Simulation summary

crystal  space group  method  result  measured
ordered HgS₀.₄Se₀.₆  I4̄m2  PET-OMat-S (machine-learned potential)  volume 29.3 Å³/atom  -
STO  R3̄c  r2SCAN  lattice constant a 5.526 Å; lattice constant c 13.52 Å; density 5.113 g/cm³; mean distance to the nearest neighbour 2.097 Å; mean distance from Sr to its 12 nearest neighbours 2.763 Å  SrTiO3 (Pm-3m): density 5.13 g/cm³ (specific gravity)